ZrPt3Si2 [P6/mmm] (at the lattice parameters of ZrCo3Si2) was studied in DFT-PBEsol, where its density of states within about 0.2 eV of the Fermi level equals 0.389 states/eV per atom. PtPdAgGa [P4mm] (at the lattice parameters of PtPdAgAl) was studied in MS-PBEl, where its density of states within about 0.2 eV of the Fermi level equals 0.253 states/eV per atom and its mean Fermi velocity equals 9.581 10⁵ m/s. Within LDA (VWN), infinite-layer LaNiO2 ((100)-plane biaxial strain: -3%) is found to have a density of states within about 0.2 eV of the Fermi level of 0.310 states/eV per atom, a mean Fermi velocity of 4.830 10⁵ m/s and a largest spin moment on one atom of 0.000 μB. Within r²SCAN+SOC, L12 CrPt3 [Pm-3m] (+0.75% biaxial strain in the (110) plane) is found to have a density of states within about 0.2 eV of the Fermi level of 1.216 states/eV per atom, a largest spin moment on one atom of 3.235 μB and a largest orbital moment on one atom, in size of 0.152 μB. When unstrained CrPt3 (Pm-3m) is measured, the ordered moment is 2.22 μB (for Cr, 300 K, ordered alloy). Within DFT-PBEsol, Hf5Ru3 [P4/mmm] is found to have a density of states within about 0.2 eV of the Fermi level of 0.679 states/eV per atom, a shear modulus (Hill average) of 87.17 GPa, a Young's modulus (Hill average) of 224.3 GPa, an elastic constant C11 of 331.5 GPa, an elastic constant C12 of 104.4 GPa and an elastic constant C13 of 112.8 GPa. Within MS-PBEl, V3WAl2C2 [P3m1] is found to have a density of states within about 0.2 eV of the Fermi level of 0.548 states/eV per atom. LaAu2ZnGe [I-4m2] was studied in DFT-r2SCAN, where its density of states within about 0.2 eV of the Fermi level equals 0.399 states/eV per atom, its Drude plasma energy (mean over directions) equals 4.725 eV, its Drude plasma energy (in the basal plane) equals 5.131 eV, its Drude plasma energy (along c) equals 3.786 eV, its resistivity times mean free path, ρλ (mean over directions) equals 15.41 10⁻¹⁶ Ω m² and its resistivity times mean free path, ρλ (in the basal plane) equals 12.96 10⁻¹⁶ Ω m². Hg4STe3 [C2/m] was studied in DFT-r2SCAN, where its density of states within about 0.2 eV of the Fermi level equals 0.481 states/eV per atom. Within DFT (LDA), Mn2RhB2 [Cmmm] (+3% shear deformation between [010] and [001]) is found to have a density of states within about 0.2 eV of the Fermi level of 0.934 states/eV per atom, a spin polarisation near the Fermi level of 6.74 % and a largest spin moment on one atom of 2.153 μB. Within DFT-PBEsol, BaCrF6 [R-3m] ((0001)-plane biaxial strain: -0.5%) is found to have a density of states within about 0.2 eV of the Fermi level of 0.908 states/eV per atom, a spin polarisation near the Fermi level of 100 %, a largest spin moment on one atom of 1.694 μB, an energy relative to the unstrained cell of 0.232 meV/atom and a mean in-plane stress, positive in tension of -0.647 GPa. Within PBEsol+SOC, MgMnNi2C [P4/mmm] (remark: not the ground state) is found to have a density of states within about 0.2 eV of the Fermi level of 0.556 states/eV per atom, a largest spin moment on one atom of 1.631 μB and a largest orbital moment on one atom, in size of 0.036 μB. LaPtGa [P63/mmc] was studied in DFT-PBEsol, where its density of states within about 0.2 eV of the Fermi level equals 0.726 states/eV per atom, its Drude plasma energy (mean over directions) equals 4.072 eV, its Drude plasma energy (in the basal plane) equals 3.877 eV, its Drude plasma energy (along c) equals 4.438 eV, its resistivity times mean free path, ρλ (mean over directions) equals 14.14 10⁻¹⁶ Ω m² and its resistivity times mean free path, ρλ (in the basal plane) equals 15.52 10⁻¹⁶ Ω m². Within DFT-PBEsol, YGaH6 [R-3m] is found to have a density of states within about 0.2 eV of the Fermi level of 0.113 states/eV per atom. C49 TiSi2 [Cmcm] was studied in r²SCAN+D3(BJ), where its density of states within about 0.2 eV of the Fermi level equals 0.241 states/eV per atom. Within DFT-HSE06, Ba2Cu2In [Immm] is found to have a density of states within about 0.2 eV of the Fermi level of 0.600 states/eV per atom. Within HSEsol+SOC, Hf2TaNbGe2 [Immm] is found to have a density of states within about 0.2 eV of the Fermi level of 0.340 states/eV per atom. BaPt3Si2 [P6/mmm] (at the lattice parameters of BaPt3Ge2) was studied in DFT-HSE06 (remark: doubtful), where its density of states within about 0.2 eV of the Fermi level equals 0.545 states/eV per atom. Within HSE12s, TaIr2Ga [I4/mmm] is found to have a density of states within about 0.2 eV of the Fermi level of 0.085 states/eV per atom. Within DFT-r2SCAN, SbGaPAs [R3m] is found to have a density of states within about 0.2 eV of the Fermi level of 0.071 states/eV per atom. Be2Ta [P6/mmm] was studied in DFT-HSE06, where its density of states within about 0.2 eV of the Fermi level equals 0.244 states/eV per atom and its mean Fermi velocity equals 6.958 10⁵ m/s. Within HISS, Sr2Au3Ge [R-3m] (+0.75% biaxial strain in the (0001) plane) is found to have a density of states within about 0.2 eV of the Fermi level of 0.403 states/eV per atom, an energy relative to the unstrained cell of 0.642 meV/atom and a mean in-plane stress, positive in tension of 0.645 GPa. Ca6Al2N [C2/m] was studied in DFT (LDA), where its density of states within about 0.2 eV of the Fermi level equals 1.132 states/eV per atom. Within DFT-PBEsol, GeSn5C2 [R3m] is found to have a density of states within about 0.2 eV of the Fermi level of 0.329 states/eV per atom. Within r²SCAN+rVV10, TaNiSi [P-6m2] is found to have a density of states within about 0.2 eV of the Fermi level of 0.451 states/eV per atom and a mean Fermi velocity of 2.849 10⁵ m/s. Within LAK, GaAl3N3As [P3m1] ((0001)-plane biaxial strain: -2.4%) is found to have a density of states within about 0.2 eV of the Fermi level of 0.173 states/eV per atom. Within AM05, CaLa3 [P-6m2] (at the lattice parameters of CaY3) is found to have a density of states within about 0.2 eV of the Fermi level of 1.532 states/eV per atom. Within DFT-r2SCAN, ordered In0.75Ga0.25P0.5Sb0.5 [R3m] ((0001)-plane biaxial strain: +2.4%) is found to have a density of states within about 0.2 eV of the Fermi level of 0.028 states/eV per atom, an energy relative to the unstrained cell of 11.79 meV/atom and a mean in-plane stress, positive in tension of 2.625 GPa. Au2In [Cmcm] was studied in vdW-DF3-opt1, where its density of states within about 0.2 eV of the Fermi level equals 0.341 states/eV per atom. Within TM, Sn7C [P-43m] is found to have a density of states within about 0.2 eV of the Fermi level of 0.330 states/eV per atom. LaYCu2Al6 [Amm2] (at the lattice parameters of LaYCu2In6) was studied in BLYP, where its density of states within about 0.2 eV of the Fermi level equals 0.316 states/eV per atom. GeSi8C [R3m] (at 4 GPa) was studied in SG4, where its density of states within about 0.2 eV of the Fermi level equals 0.103 states/eV per atom. NiV [Pm-3m] (at the lattice parameters of MoV) was studied in DFT-PBEsol, where its density of states within about 0.2 eV of the Fermi level equals 1.646 states/eV per atom, its mean Fermi velocity equals 2.661 10⁵ m/s, its spin polarisation near the Fermi level equals 21.87 % and its largest spin moment on one atom equals 1.352 μB.